First-principles data

Q: What does r²SCAN+U, Reuss's bound at 300 K give for molybdenum(III) oxide in R-3c?
A: The bulk modulus at 300 K (Reuss average, r2SCAN+U) is 191.3 GPa.